DFT results

| crystal | space group | measured | theory | result |
|---|---|---|---|---|
| Gd3CuO6 | P-1 | - | r2SCAN+rVV10 | volumetric mass density 7.95 g cm⁻³; energy above the convex hull of competing phases 10 meV per atom; E$_{coh}$ per atom 6.44 eV atom⁻¹ |
| cubic perovskite KBiO$_{3}$ | - | - | r2SCAN+rVV10 | volumetric mass density 6.76 g cm⁻³; energy above the convex hull of competing phases 55 meV per atom; E$_{coh}$ per atom 3.69 eV atom⁻¹; density of states at the Fermi level 0.37 per eV per atom |
| KMgBO$_{3}$ | P2$_{1}$3 | density 2.543 g/cm³ (powder, X-ray density, X-ray diffraction) | r²SCAN | volumetric mass density 2.57 g cm⁻³; energy above the convex hull of competing phases 1 meV per atom; E$_{coh}$ per atom 5.51 eV atom⁻¹ |
| Gd$_{3}$ScTa$_{12}$O$_{36}$ | Cm | - | r²SCAN | volumetric mass density 8.43 g cm⁻³; energy above the convex hull of competing phases 17 meV per atom; E$_{coh}$ per atom 7.39 eV atom⁻¹ |
| Ca$_{5}$Ta$_{4}$O$_{15}$ | P$\bar{3}$c1 | - | r²SCAN | volumetric mass density 6.49 g cm⁻³; energy above the convex hull of competing phases 3 meV per atom; E$_{coh}$ per atom 6.87 eV atom⁻¹ |
| MgInI$_{3}$ | Cmcm | - | r2SCAN+rVV10 | volumetric mass density 4.94 g cm⁻³; energy above the convex hull of competing phases 27 meV per atom; E$_{coh}$ per atom 2.66 eV atom⁻¹ |
| VNiB | Pnma | - | r²SCAN | volumetric mass density 7.09 g cm⁻³; energy above the convex hull of competing phases 37 meV per atom; E$_{coh}$ per atom 5.75 eV atom⁻¹; density of states at the Fermi level 0.19 per eV per atom |
| Pb3SnTe4 | P4/mmm | - | r2SCAN+rVV10 | volumetric mass density 7.69 g cm⁻³; energy above the convex hull of competing phases 4 meV per atom; E$_{coh}$ per atom 3.26 eV atom⁻¹ |
| AuRhTe$_{4}$ | P2/m | - | r2SCAN+rVV10 | volumetric mass density 8.47 g cm⁻³; energy above the convex hull of competing phases -18 meV per atom; E$_{coh}$ per atom 3.54 eV atom⁻¹; density of states at the Fermi level 0.22 per eV per atom |
| Ca$_{2}$TmGaSe$_{5}$ | Cmc2$_{1}$ | - | r2SCAN+rVV10 | volumetric mass density 5.38 g cm⁻³; energy above the convex hull of competing phases 32 meV per atom |
| CuCrTeO$_{6}$ | P4$_{2}$nm | - | r2SCAN+U | volumetric mass density 6.06 g cm⁻³; energy above the convex hull of competing phases 5 meV per atom; density of states at the Fermi level 0.22 per eV per atom |
| Ta$_{11}$VN$_{12}$ | R32 | - | LDA | volumetric mass density 14.89 g cm⁻³; energy above the convex hull of competing phases 15 meV per atom; density of states at the Fermi level 0.04 per eV per atom |
| 2H-SiC | - | density 3.2 g/cm³ (2H wurtzite, single crystal, X-ray density, X-ray diffraction); SiC (β (cubic), F-43m): cohesive energy 6.34 eV per atom | r2SCAN+rVV10 | volumetric mass density 3.23 g cm⁻³; energy above the convex hull of competing phases -319 meV per atom; E$_{coh}$ per atom 6.58 eV atom⁻¹ |
| Cu2CdSnSeS3 | Cm | - | r²SCAN | volumetric mass density 5.04 g cm⁻³; energy above the convex hull of competing phases 18 meV per atom; E$_{coh}$ per atom 3.43 eV atom⁻¹ |
| TlGaTe$_{2}$ | I4/mcm | - | r2SCAN+rVV10 | volumetric mass density 7.18 g cm⁻³; energy above the convex hull of competing phases -75 meV per atom; E$_{coh}$ per atom 3.04 eV atom⁻¹ |
| Ba15MnO4F24 | Cm | - | PBE0 | volumetric mass density 4.74 g cm⁻³; energy above the convex hull of competing phases 71 meV per atom |
| CaPd$_{2}$Ge$_{2}$ | I4/mmm | - | r²SCAN | volumetric mass density 7.05 g cm⁻³; energy above the convex hull of competing phases -26 meV per atom; E$_{coh}$ per atom 4.34 eV atom⁻¹; density of states at the Fermi level 0.50 per eV per atom |
| ZrGe$_{2}$O$_{6}$ | C2/c | - | r²SCAN | volumetric mass density 4.30 g cm⁻³; energy above the convex hull of competing phases 75 meV per atom; E$_{coh}$ per atom 5.75 eV atom⁻¹ |
| MnCuAl$_{2}$ | I4/mmm | - | r²SCAN | volumetric mass density 5.33 g cm⁻³; energy above the convex hull of competing phases 66 meV per atom; E$_{coh}$ per atom 3.79 eV atom⁻¹; density of states at the Fermi level 0.44 per eV per atom |
| CsSnS$_{3}$ | P$\bar{1}$ | density 3.78 g/cm³ (triclinic, single crystal, X-ray density) | r2SCAN+rVV10 | volumetric mass density 3.83 g cm⁻³; energy above the convex hull of competing phases -13 meV per atom; E$_{coh}$ per atom 3.55 eV atom⁻¹ |
| PrPO4 | I41/amd | - | r²SCAN | volumetric mass density 4.87 g cm⁻³; energy above the convex hull of competing phases 31 meV per atom |
| ordered HgSe$_{0.5}$S$_{0.5}$ | R3m | - | r2SCAN+rVV10 | volumetric mass density 7.80 g cm⁻³; energy above the convex hull of competing phases 40 meV per atom; E$_{coh}$ per atom 2.02 eV atom⁻¹; density of states at the Fermi level 0.01 per eV per atom |
| Ca$_{2}$Al$_{2}$Ge$_{3}$ | C2/m | - | r²SCAN | volumetric mass density 3.55 g cm⁻³; energy above the convex hull of competing phases 163 meV per atom; E$_{coh}$ per atom 3.68 eV atom⁻¹; density of states at the Fermi level 0.18 per eV per atom |
| PdSO$_{4}$ | C2/c | - | r²SCAN | volumetric mass density 3.94 g cm⁻³; energy above the convex hull of competing phases 9 meV per atom; E$_{coh}$ per atom 4.13 eV atom⁻¹ |
| stannite-type Cu$_{2}$HgGeTe$_{4}$ | - | density 6.743 g/cm³ (tetragonal, calculated from X-ray cell) | r²SCAN | volumetric mass density 6.59 g cm⁻³; energy above the convex hull of competing phases 1 meV per atom; E$_{coh}$ per atom 2.80 eV atom⁻¹ |
| ZrFe$_{6}$Ge$_{4}$ | R$\bar{3}$m | - | r²SCAN | volumetric mass density 7.92 g cm⁻³; energy above the convex hull of competing phases 4 meV per atom; E$_{coh}$ per atom 4.69 eV atom⁻¹; density of states at the Fermi level 0.35 per eV per atom |
| HgWO4 | C2/c | density 9.212 g/cm³ (monoclinic) | r2SCAN+rVV10 | volumetric mass density 9.31 g cm⁻³; energy above the convex hull of competing phases -35 meV per atom; E$_{coh}$ per atom 5.16 eV atom⁻¹ |
| ordered SiTe$_{0.5}$S$_{0.5}$ | Pmc2$_{1}$ | - | r2SCAN+D4 | volumetric mass density 3.96 g cm⁻³; energy above the convex hull of competing phases 434 meV per atom; density of states at the Fermi level 0.13 per eV per atom |
| Mg$_{4}$VO$_{5}$ | R$\bar{3}$m | - | r2SCAN+rVV10 | volumetric mass density 4.06 g cm⁻³; energy above the convex hull of competing phases 7 meV per atom; E$_{coh}$ per atom 5.52 eV atom⁻¹ |
| V$_{2}$Mo$_{2}$O$_{11}$ | R$\bar{3}$m | - | r2SCAN+U | volumetric mass density 3.70 g cm⁻³; energy above the convex hull of competing phases 106 meV per atom |
| ScHf$_{7}$O$_{16}$ | Fm$\bar{3}$m | - | r²SCAN | volumetric mass density 9.93 g cm⁻³; energy above the convex hull of competing phases 116 meV per atom; E$_{coh}$ per atom 7.53 eV atom⁻¹; density of states at the Fermi level 0.22 per eV per atom |
| 1T-SnSe$_{2}$ | - | density 6.01 g/cm³ (trigonal) | rev-vdW-DF2 | volumetric mass density 5.83 g cm⁻³; energy above the convex hull of competing phases -14 meV per atom |